compound & system & functional & remark & ¹⁷O quadrupole coupling constant (C_Q) [MHz] \\
\hline
amorphous gallium-zinc oxide (5:1 Ga:Zn) & O atom (bonded to 3 Ga; 3.50 Å from the defect) at an O vacancy (charge 0; the missing O was bonded to 3 Ga; nearest metals Ga at 1.5 Å, Ga at 1.7 Å, Ga at 2.9 Å, Ga at 3.0 Å and Zn at 3.5 Å) & HSE06 on r2SCAN geometries & such values missed their lab check; a learned potential made the glass & 6.88 \\